| Compound | Symmetry | Theory | Mean atomic volume [Å³/atom] |
|---|---|---|---|
| monoclinic Mn2Pt3(CN)6 | No. 12 | r2SCAN | 12.8 |
| Tl4TiTe4 | P21/c | r2SCAN+rVV10 | 35.1 |